Simulation summary

(110)-oriented GeHf surface (Cmcm, #63), 10.4 Å thin film by HSE (remark: doubtful: it includes the strain energy of another functional's geometry) -> surface formation energy 2.2 J m⁻²
(100)-oriented zircon-type BiO4V surface, 7.3 Å thin film by SG4 (remark: doubtful: it includes the strain energy of another functional's geometry) -> surface formation energy 0.3 J m⁻²
Cu3Sn (I4/mmm), (100) surface, 7.7 Å film by PET-MAD-S 1.6 (machine-learned potential) -> surface formation energy 1.1 J m⁻²
(110)-oriented CaSr5Zn4 surface (P4/mmm, #123), 5.4 Å thin film by r²SCAN -> surface formation energy 0.5 J m⁻²
HfSiC2 (Pmc21), (010) surface, 18.6 Å film by PET-OMat-S (machine-learned potential) -> surface formation energy 1.9 J m⁻²
(11-20)-oriented La5NS4 surface (R-3m, #166), 7.9 Å thin film by PET-OMat-S (machine-learned potential) -> surface formation energy 0.8 J m⁻²
(100)-oriented NiSn4 surface (P4/nbm, #125), 12.5 Å thin film by HSE03 (remark: doubtful: it includes the strain energy of another functional's geometry) -> surface formation energy 0.6 J m⁻²
SrIr2CuGa4 (R-3m), (11-20) surface, 10.6 Å film by vdW-DF-cx (remark: doubtful: it includes the strain energy of another functional's geometry) -> surface formation energy 1.3 J m⁻²
Co2Pt2Ni7 (C2/m), (110) surface, 9.7 Å film by GGA-PBEsol -> surface formation energy 2.8 J m⁻²
(10-11)-oriented AgCu2Sn4 surface (R-3m, #166), 11.2 Å thin film by GGA-PBEsol -> surface formation energy 0.7 J m⁻²
(110)-oriented Ba5Ca surface (P4/mmm, #123), 10.3 Å thin film by vdW-DF-cx (remark: doubtful: it includes the strain energy of another functional's geometry) -> surface formation energy 0.6 J m⁻²
(010)-oriented As4MoV surface (Cm, #8), 6.5 Å thin film by r²SCAN -> surface formation energy 1.5 J m⁻²
(001)-oriented Hf2N surface (Pnnm, #58), 6.4 Å thin film by r²SCAN -> surface formation energy 2.5 J m⁻²
(11-20)-oriented BaGa4Ir2Pd surface (R-3m, #166), 8.5 Å thin film by r²SCAN -> surface formation energy 1.1 J m⁻²
(001)-oriented monoclinic Cl3CsSn surface, 7.7 Å thin film by r²SCAN (remark: doubtful: it includes the strain energy of another functional's geometry) -> surface formation energy 0.1 J m⁻²
(010)-oriented CaRb2Se4Sn2 surface (C2/m, #12), 4.2 Å thin film by BLYP (remark: doubtful: it includes the strain energy of another functional's geometry) -> surface formation energy 0.1 J m⁻²